Formula & Symmetry & Case & Theory & Remark & Result \\
\hline
ScPdNiGa & F-43m & - & MACE-MPA-0 (machine-learned potential) & - & softest optical mode frequency at q = 0 (negative if unstable) 107.9 cm-1 \\
In$_5$Ga$_3$Se$_7$S & P3m1 & under 2 GPa pressure & PET-MAD-S 1.6+D3(BJ) (machine-learned potential) & - & mean atomic volume 25.6 Å3/atom \\
BaAg$_2$SiSe$_4$ & I$\bar{4}$2m & - & PET-MAD-S 1.6 (machine-learned potential) & without LO-TO splitting & top zone-centre optical mode 399 cm-1 \\
RuNiAl & P3m1 & lattice fixed to that of CoNiAl & vdW-DF-cx & - & calculated electronic band gap 0.00 eV \\